Task: estimate the r2SCAN result for CaLi<sub>3</sub>F<sub>5</sub> [Cmcm, No. 63].
Answer: net magnetization 0.00 Bohr magnetons per atom

Q: What does r²SCAN+rVV10 give for Co<sub>2</sub>KTe<sub>2</sub> [Cmmm, No. 65]?
A: The V/N is 24.6 Å³ per atom.

Task: estimate the G₀W₀@r²SCAN (with r²SCAN's spin-orbit coupling added) result for MgZnS2 [I-42d].
Answer: calculated lowest direct G₀W₀ quasiparticle gap including SOC 4.53 eV and calculated E<sub>g</sub>,dir − E<sub>g</sub> (G0W0+SOC) 0.00 eV

Task: estimate the r²SCAN+rVV10 result for CsCuCd2Se3 [P42/mmc].
Answer: formation energy per atom -0.75 eV per atom

Q: What does r²SCAN+U give for FeMoF6 [P2/c]?
A: The μ_0M of the weak FM component is 8.0 mT.

Q: What does HSE06 give for SrLi<sub>6</sub>ON<sub>2</sub> [R-3m, No. 166]?
A: The calculated energy gap is 2.50 eV.

Q: What does r2SCAN give for Au<sub>3</sub>Cu [Pm-3m, No. 221]?
A: The formation energy per atom is -0.02 eV per atom.
Experimentally, Au3Cu (phase not stated) has a formation enthalpy of -16.1 kJ/mol (298 K).

Task: estimate the r²SCAN+U result for MoVLiF<sub>6</sub> [R3, No. 146].
Answer: calculated density 3.93 g cm⁻³ and E<sub>hull</sub> (compound itself excluded from the hull) 41 meV/atom

Q: What does r2SCAN give for Re<sub>7</sub>Zr<sub>4</sub>Si<sub>6</sub> [Im-3m, No. 229] (non-spin-polarized)?
A: The calculated density is 11.39 g cm⁻³, the crystal binding energy relative to isolated atoms is 6.61 eV per atom and the DOS at the Fermi level is 0.75 per eV per atom.

Q: What does r2SCAN give for AuTlF<sub>6</sub> [R-3m, No. 166]?
A: The calculated density is 6.70 g cm⁻³, the E<sub>hull</sub> (compound itself excluded from the hull) is 199 meV/atom and the crystal binding energy relative to isolated atoms is 2.75 eV per atom.

Q: What does r2SCAN give for Li2Mg2BN3 [P-4m2]?
A: The net magnetization is 0.00 Bohr magnetons per atom.

Task: estimate the PBE result for AgCl3 [C2].
Answer: V/N 31.3 Å³ per atom